DFT results

When CsK₂VBr₈ (P2/m) is calculated with r2SCAN+rVV10, the spin polarisation of current is -1 %.